SrCaHfSnO₆ (#216) / GGA-PBE (remark: doubtful: it includes the strain energy of another functional's geometry) / formation enthalpy -2.70 eV atom⁻¹
AgSi₄ (#69) / GGA-PBEsol / formation enthalpy 0.29 eV atom⁻¹
Mn6RuPdN2 (P4/mmm) / SevenNet-l3i5 (machine-learned potential) / formation enthalpy -0.21 eV atom⁻¹
TiNbCu₆ (#25) / GGA-PBEsol / formation enthalpy -0.02 eV atom⁻¹
TiRh2Al (P4/mmm) / GGA-PBE / formation enthalpy -0.92 eV atom⁻¹
AlGa₂SbAs₂ (#156) / GGA-PBEsol / formation enthalpy -0.25 eV atom⁻¹
CuS2 (Pnnm) / SevenNet-l3i5 (machine-learned potential) (remark: doubtful: it includes the strain energy of another functional's geometry) / formation enthalpy -0.10 eV atom⁻¹
Sn₂Ge₅C (#156) / GGA-PBEsol / formation enthalpy 0.47 eV atom⁻¹
GaB₃N₂P₂ (#187) / rVV10 (remark: doubtful: it includes the strain energy of another functional's geometry) / formation enthalpy 0.11 eV atom⁻¹
BiFe₂SbO₆ (#8) / GGA-PBE / formation enthalpy -1.20 eV atom⁻¹
Li₄Fe₃CoSe₈ (#166) / vdW-DF-C09 (remark: doubtful: it includes the strain energy of another functional's geometry) / formation enthalpy -0.53 eV atom⁻¹
SnGe (F-43m) / r²SCAN / formation enthalpy 0.03 eV atom⁻¹
La₂ScAlO₆ (#124) / GGA-PBEsol / formation enthalpy -3.50 eV atom⁻¹
AgCu₅Al₂ (#38) / GGA-PBE / formation enthalpy -0.13 eV atom⁻¹
CoAuSn8 (C222) / SevenNet-l3i5 (machine-learned potential) / formation enthalpy -0.09 eV atom⁻¹
W₃Mo₅N₈ (#164) / PW91 (remark: doubtful: it includes the strain energy of another functional's geometry) / formation enthalpy -0.37 eV atom⁻¹